| Crystal | Space group | System | Functional | Surface energy [J/m2] |
|---|---|---|---|---|
| ordered Mg0.75Cd0.25Se | Pmn2_1 | (230)-oriented surface | r2SCAN+rVV10 | 0.56 |